Task: estimate the RPBE//rev-vdW-DF2 result for Al(Me-amd) adsorbed on Ir(111) (Me-amd: N,N'-dimethylacetamidinate) (remark: the same calculation in rev-vdW-DF2 missed its lab check).
Answer: ΔEf [Al(s), CH4(g), NH3(g), H2(g) reference] 2.72 eV

Q: What does ωB97M-V without VV10//ωB97X-D3(BJ) give for gaseous WCl5(NCO) (name: pentachloro(isocyanato)tungsten) (remark: not checked against measurements)?
A: The rotationally averaged electronic polarisability in the static limit is 23.5 Å3.

Q: What does rev-vdW-DF2 give for *Mo(NH3)Br3 → *Mo(HBr)(NH2)Br2 on β-Mo2N(001) (Mo/N termination) (remark: this method puts whole depositions too far uphill)?
A: The reaction energy with each species adsorbed separately is 1.14 eV.

Q: What does r2SCAN with a full core hole give for an O atom (neighbours Ga at 1.87 Å (which has 4 O), Zn at 1.98 Å (4 O), Zn at 1.99 Å (4 O), In at 2.54 Å (4 O); 3.35 Å from the defect) at an O vacancy (charge 0; the missing O was bonded to 2 In and 1 Ga; nearest metals Ga at 1.5 Å, In at 1.8 Å, In at 2.5 Å, Ga at 3.4 Å and Zn at 3.5 Å) in non-crystalline In–Ga–Zn oxide with [In]:[Ga]:[Zn] = 3:1:2 (spectral broadening 1 eV, measured ZnO peak used as the energy calibration standard) (remark: such values missed their lab check; a learned potential made the glass)?
A: The X-ray absorption onset E_onset at the O K edge (0.25 Mb criterion) is 531.85 eV, the centroid energy of the O K-edge absorption spectrum between 528 and 548 eV is 538.27 eV, the O K-edge XAS peak position (1st of 2 peaks) is 535.0 eV and the energy position of oxygen K-edge XANES peak 2 of 2 is 544.7 eV.

Q: What does ωB97X-D3(BJ) give for the transition state of the gas-phase protolysis Ru(EtCp)(dmpd) + N2H4 → Ru(NH2NH)(dmpd) + EtCpH (singlet path; EtCpH: 1-ethylcyclopentadiene, dmpd: 2,4-dimethylpentadienyl)?
A: The absolute frequency of the imaginary mode is 1509 cm-1 and the q_Hirshfeld (first reactant fragment) is -0.16 e.

Task: estimate the ωB97M-V//r2SCAN+rVV10 result for the reaction N-H* + HfCp(NMe2)3 → N-Hf(C5H5)(NMe2)2* + HNMe2 (HfCp(NMe2)3 = (cyclopentadienyl)tris(dimethylamido)hafnium) at a full inhibitor layer of acetylacetone (enol) (bound by Hacac + NH2* → C5H7O2* + NH3; 3.4 per nm²), less one molecule per cell, on NH2/NH-terminated amorphous Si3N4 (4.3 NH2/nm², 4.3 NH/nm²) (in-plane cell area 1.16 nm²) (remark: not checked against measurements; from a constrained structure, not a true saddle; its edge-sharing tetrahedra may be unusually reactive; one patch of a glass that a learned potential made; the slab has a lower form).
Answer: TS energy relative to separated reactants 1.04 eV, surface reaction barrier starting from the adsorbed state 2.10 eV and transition-state energy difference between the inhibited and uninhibited surfaces (inhibited − uninhibited, each at its best site) 1.58 eV

Task: estimate the rev-vdW-DF2 result for an ordered monolayer of the alkyne C10H18 (R-C≡CH → RCC* + ½ H2, R = octyl) on bare Mo(110) (3.58 molecules per nm², 1 per cell) (remark: not checked against measurements).
Answer: monolayer formation energy per molecule from the uncoated substrate and the vapor (negative values favorable) -4.09 eV, grafting energy per unit area from the vapour onto the ungrafted surface (negative = favourable) -14.6 eV/nm² and bare-substrate work function 4.86 eV

Task: estimate the HSE06 result for an O vacancy with added 2 H near the interface of amorphous Al2O3 on amorphous InGa3Zn2O8 (0.7 Å into the amorphous Al2O3 from interface 1) (remark: one site in one model).
Answer: M_tot (spin) for charge state +2 0.00 μ_B

Q: What does r2SCAN-D4//ωB97X-D3(BJ) give for gaseous GaCl(NMe3) (name: chloro(trimethylamine)gallium) (remark: not checked against measurements)?
A: The VIE is 8.05 eV and the adiabatic IE is 7.52 eV.

Task: estimate the r2SCAN+rVV10//rev-vdW-DF2 result for the reaction C2H2* → 2 CH* on Ni-terminated δ-Ni2Si(100) (axes b < a < c) (remark: the same calculation in rev-vdW-DF2 missed its lab check; the saddle has no imaginary mode on a rigid slab; the surface itself rearranges; the barrier may be too low, as DFT didn't follow the whole path).
Answer: reaction barrier measured from the adsorbed reactant 1.67 eV and transition-state energy referenced to the vapor-phase reactant -0.70 eV

As measured, TiN (Fm-3m) at ambient pressure has a = 4.23 Å.
Q: What does PBEsol give for TiN in Fm-3m (under a constant hydrostatic pressure of 4 GPa)?
A: The unit-cell parameter a is 4.186 Å.

Task: estimate the LDA result for layered hexagonal (held flat) AlN with compensating vacancies on 2.08% of the cation sites and compensating vacancies on 2.08% of the N sites (Al47N47 supercell, cell shape and volume relaxed to zero stress) (remark: not checked against measurements).
Answer: energy above the wurtzite phase 132.5 meV per formula unit

Task: estimate the PBEsol ΔSCF on r2SCAN geometries result for an O atom (bonded to 2 Zr at 2.10 to 2.43 Å and 2 Hf at 2.13 to 2.33 Å; 4.0 Å into the orthorhombic Hf0.5Zr0.5O2 from the electrode's outer plane that the polarization points away from) in a stack of orthorhombic Hf0.5Zr0.5O2 thin film between (111)-oriented TiN electrodes, with 5.6 additional oxygen atoms per square nanometer (remark: atoms' shifts narrowly missed their lab check; one small model of the interface; the oxide has a head-to-head domain wall; the shift's zero is unsure by a few tenths of an eV).
Answer: O 1s core-level shift relative to the mean binding energy in orthorhombic Hf0.5Zr0.5O2 3 to 5.5 Å from the metal -0.20 eV, initial-state part of the O 1s shift (relative to the mean line 3 to 5.5 Å from the metal in the orthorhombic Hf0.5Zr0.5O2) -0.14 eV and final-state (screening) part of the O 1s shift (relative to the mean line 3 to 5.5 Å from the metal in the orthorhombic Hf0.5Zr0.5O2) -0.06 eV

Q: What does r²SCAN give for Ta at an interstitial site in alpha-alumina?
A: The net atomic charge of Ta from Bader analysis, defect charge state +3 is 1.82 e, the net atomic charge of Ta from Bader analysis, defect charge state +1 is 0.69 e, the net atomic charge of Ta from Bader analysis, defect charge state 0 is 0.11 e, the net atomic charge of Ta from Bader analysis, defect charge state -2 is -0.94 e and the net atomic charge of Ta from Bader analysis, defect charge state -3 is -1.21 e.

Q: What does r²SCAN give for a Zn atom (neighbours O at 1.89, 1.93 and 1.99 Å; H at 1.81 Å; nearest metal Zn at 3.01 Å; 1.76 Å from the defect) at an O vacancy holding one H (charge -1; as H on metal; the missing O was bonded to 4 Zn; nearest metals Zn at 1.8 Å, Zn at 1.8 Å, Zn at 2.2 Å, Zn at 2.7 Å and Zn at 3.3 Å) in amorphous Ga-Zn-O with Ga:Zn = 1:5 (remark: such values missed their lab check; a learned potential made the glass; metals trap two of the electrons, and in HSE06 such forms are almost never as stable as charge +1; the sign means little, as η is near 1)?
A: The electric quadrupole interaction constant C_Q(⁶⁷Zn) is -18.7 MHz and the electric-field-gradient (EFG) asymmetry η is 0.94.

Q: What does ωB97M-V/SMD//B3LYP-D4 give for the Ge wet-etch step modeled by Ge-Ge cleavage of the Ge(GeH3)3-GeH3 cluster with HF in water (with 3 extra water molecules treated explicitly, 1 mol L⁻¹ etchant, direct pathway involving no adduct) (remark: this method missed its lab check; ωB97M-V's barriers for Ge and SiGe are far above those from measured etch rates)?
A: The gas-phase ΔEel part of the activation Gibbs energy at 25 °C is 161.9 kJ mol⁻¹, the continuum solvation term of the activation Gibbs energy ΔG‡ at 25 °C is -32.8 kJ mol⁻¹, the ZPE part of the Gibbs barrier (25 °C) is -6.1 kJ mol⁻¹, the thermal enthalpy contribution to ΔG‡ at 25 °C is 1.3 kJ mol⁻¹ and the -TΔS term in the Gibbs free energy barrier at 25 °C is 50.9 kJ mol⁻¹.

Task: estimate the ωB97M-V/SMD//B3LYP-D4 with no outer waters result for the aqueous equilibrium [Ru(H2O)6]³⁺ + C3H2O4²⁻ ⇌ [Ru(C3H2O4)(H2O)4]⁺ + 2 H2O (ligand, in any protonation state: malonate) (remark: this method missed its lab check; the method's mean absolute error on like measurements is 8.1 log units).
Answer: log10 K_assoc at T = 25 °C 26.9 and standard reaction Gibbs energy at 25 °C -153.4 kJ mol⁻¹

Q: What does ωB97M-V//ωB97X-D3(BJ) give for the gas-phase dissociation SiMeCl2⁻ → SiMeCl + Cl⁻ (remark: not checked against measurements)?
A: The ΔE_diss(0 K) is 1.95 eV.

Q: What does ωB97M-V//ωB97X-D3(BJ) give for the gas-phase dissociative electron attachment e⁻ + TeCl(OEt) → TeCl + OEt⁻ (remark: not checked against measurements)?
A: The thermochemical threshold Eth(0 K) is 0.59 eV.

Q: What does r²SCAN give for an O atom (bonded to 2 In, 1 Ga and 1 Zn at 2.05 to 2.12 Å) in non-crystalline In–Ga–Zn oxide with [In]:[Ga]:[Zn] = 3:1:1 (undefected host, quenched structure no. 3) (remark: such values missed their lab check; a learned potential made the glass)?
A: The ¹⁷O quadrupolar coupling constant C_Q is 1.90 MHz and the electric-field-gradient (EFG) asymmetry η is 0.78.

Q: What does a mean-field microkinetic model on rev-vdW-DF2 (worse than guessing on published processes) give for NiAl thermal ALD (Ni(Me-amd)2/purge/Al(CH3)3/purge/H2/purge) on NiAl(110) with mixed Al/Ni termination (doses: 10 Pa for 2 s then 100 Pa for 10 s then 100 Pa for 10 s, with 5 s purges, Me-amd: N,N'-dimethylacetamidinate) (remark: this model missed its lab check; growth from the precursor alone may be false; the precursor already loosens a ligand as it lands; the model has no sink for the precursor's carbon, so any that stays limits growth; unlimited, CVD-like growth from an endless supply of gas, off the film's composition, with solid C favoured)?
A: The net areal density of Al atoms added per cycle at 200 °C is 2.4 atoms/nm², the net areal density of Ni atoms added per cycle at 200 °C is 870 atoms/nm², the net areal density of Al atoms added per cycle at 300 °C is 19 atoms/nm², the net areal density of Ni atoms added per cycle at 300 °C is 8600 atoms/nm², the net areal density of Al atoms added per cycle at 400 °C is 1000 atoms/nm² and the net areal density of Ni atoms added per cycle at 400 °C is 6400 atoms/nm².

Task: estimate the ωB97M-V without VV10//ωB97X-D3(BJ) result for gaseous TaOI (name: iodooxotantalum) (remark: not checked against measurements; a ground state's spin is unsure).
Answer: rotationally averaged electronic polarisability in the static limit 14.0 Å3

Q: What does HSE06 (relaxed in HSE06) give for F interstitial in amorphous InGaZnO4 (cooling rate 3 K/ps) (fluoride site at q = -1, bond lengths F–Ga 1.94 Å and F–In 2.17 Å, EF at the CBM, referenced to ½F2) (remark: a learned potential made the glass; not checked against measurements; one site in one model; includes a lasting rearrangement of the glass)?
A: The energy of formation for charge state -1 is -3.10 eV.

Q: What does DD-PBE0 give for N on O's site in amorphous In-Zn oxide (In:Zn = 2:1) (at an O site originally bonded to In at 2.04 Å, In at 2.05 Å, In at 2.11 Å, Fermi level at the conduction band minimum, against ½N2 and ½O2) (remark: a learned potential made the glass; not checked against measurements, and a related check on crystals missed; a single hole may be bound too weakly; one site in one model)?
A: The energy of formation for charge state 0 is 4.76 eV.